Task: estimate the HSE06 on r2SCAN geometries result for an In atom (bonded to 5 O; 3.18 Å from the defect) at interstitial H (charge -1; as H on metal; nearest metals In at 1.8 Å, In at 2.1 Å, Ga at 2.7 Å, Ga at 2.8 Å and In at 3.2 Å) in In-Ga-Zn oxide (amorphous, 2:3:1 metal atomic ratio) (remark: such values missed their lab check, which had only other elements; a learned potential made the glass; the structure isn't a minimum in HSE06; usually not the lowest form at this charge; includes a lasting rearrangement of the glass).
Answer: ¹¹⁵In nuclear quadrupole coupling constant (C_Q) 267 MHz

Task: estimate the DFT (r2SCAN) result for an In atom (bonded to 5 O; to 6 O without the defect; 2.38 Å from the defect) at an O vacancy (charge +2; the missing O was bonded to 4 In; nearest metals In at 2.4 Å, In at 2.4 Å, In at 2.7 Å, In at 2.9 Å and Zn at 3.6 Å) in amorphous InZnO_x (In/Zn = 2/1) (remark: such values missed their lab check, which had only other elements; a learned potential made the glass).
Answer: ¹¹⁵In nuclear quadrupole coupling constant (C_Q) 314 MHz and asymmetry parameter of the nuclear quadrupole interaction 0.08

Q: What does DFT (r2SCAN) give for an In atom (neighbours O at 2.04, 2.06, 2.09, 2.17 and 2.54 Å; nearest metal Ga at 3.10 Å; 2.18 Å from the defect) at an O vacancy (charge +2; the missing O was bonded to 4 In; nearest metals In at 2.1 Å, In at 2.2 Å, In at 2.4 Å, In at 2.7 Å and In at 3.2 Å) in amorphous InGaO_x (In/Ga = 2/1) (remark: such values missed their lab check, which had only other elements; a learned potential made the glass; the sign means little, as η is near 1)?
A: The ¹¹⁵In nuclear quadrupole coupling constant (C_Q) is 265 MHz and the asymmetry parameter of the nuclear quadrupole interaction is 0.91.

Q: What does LAK on r2SCAN geometries give for an In atom (bonded to 5 O; 3.99 Å from the defect) at an O vacancy (charge 0; the missing O was bonded to 4 In; nearest metals In at 1.7 Å, In at 2.2 Å, In at 2.3 Å, In at 2.6 Å and In at 3.8 Å) in amorphous In2O3 (remark: such values missed their lab check, which had only other elements; a learned potential made the glass; it may ionize in a larger cell; includes a lasting rearrangement of the glass)?
A: The ¹¹⁵In nuclear quadrupole coupling constant (C_Q) is -174 MHz.

Q: What does DFT (r2SCAN) give for an In atom (bonded to 6 O; 2.82 Å from the defect) at interstitial H (charge -1; as a hydroxyl; nearest metals Zn at 2.2 Å, In at 2.3 Å, In at 2.6 Å, In at 2.8 Å and In at 3.4 Å) in amorphous InZnO_x (In/Zn = 5/1) (remark: such values missed their lab check, which had only other elements; a learned potential made the glass; it may ionize in a larger cell; metals trap two of the electrons, and in HSE06 such forms are almost never as stable as charge +1)?
A: The ¹¹⁵In nuclear quadrupole coupling constant (C_Q) is -216 MHz and the asymmetry parameter of the nuclear quadrupole interaction is 0.43.

Q: What does LAK on r2SCAN geometries give for an In atom (bonded to 6 O at 2.12 to 2.40 Å) in In-Ga-Zn oxide (amorphous, 3:2:1 metal atomic ratio) (defect-free, quenched sample 3) (remark: such values missed their lab check, which had only other elements; a learned potential made the glass)?
A: The ¹¹⁵In nuclear quadrupole coupling constant (C_Q) is 158 MHz.

Task: estimate the LAK on r2SCAN geometries result for an In atom (bonded to 6 O; 2.69 Å from the defect) at an O vacancy (charge +2; the missing O was bonded to 4 In; nearest metals In at 2.2 Å, In at 2.4 Å, In at 2.7 Å, In at 2.8 Å and In at 3.5 Å) in In-Ga-Zn oxide (amorphous, 10:1:1 metal atomic ratio) (remark: such values missed their lab check, which had only other elements; a learned potential made the glass).
Answer: ¹¹⁵In nuclear quadrupole coupling constant (C_Q) -131 MHz

Q: What does r2SCAN with semicore states give for an In atom (bonded to 6 O at 2.13 to 2.33 Å) (the lower in coupling of 2 such) in amorphous In-Ga oxide (In:Ga = 3:1) (defect-free, quenched sample 6) (remark: such values missed their lab check, which had only other elements; a learned potential made the glass)?
A: The ¹¹⁵In nuclear quadrupole coupling constant (C_Q) is -179 MHz.